[PBE] CoAl2 (P-3m1): volume = 13.7 Å³/atom
[PET-OMAD-S (machine-learned potential)] ScBiO2Te (I4mm), -1% biaxial strain in the (110) plane: volume = 17.5 Å³/atom
[LDA] VMoTe4 (P-6m2), on the lattice of TaMoTe4: computed band gap = 0.00 eV
[PBEsol] ScAuGe (scandium gold germanide) (No. 186), +3% biaxial strain in the (11-20) plane, other dimensions held: energy relative to the unstrained cell = 22.62 meV/atom, mean in-plane stress, positive in tension = 6.219 GPa
[GFN1-xTB (tight binding)] β-tin Si (No. 141), +4.5% uniaxial strain along [110] (remark: without LO-TO splitting): highest zone-center phonon frequency = 265 cm-1; vs measured: unstrained Si (Fd-3m): highest zone-centre phonon = 520 cm⁻¹ (Raman scattering)
[PET-OMAD-S (machine-learned potential)] Ti₂MoPtSi₄ (titanium molybdenum platinum silicide) (No. 6) (remark: without LO-TO splitting): highest zone-center phonon frequency = 477 cm-1
[PET-OMat-S (machine-learned potential)] C₂N₂Nb₃V (No. 8): volume = 10.9 Å³/atom
[MACE-MPA-0 (machine-learned potential)] Mg₂CdZnO₄ (magnesium cadmium zinc oxide) (No. 5): transverse speed of sound in a polycrystal = 3.446 km/s, elastic Debye temperature = 518.8 K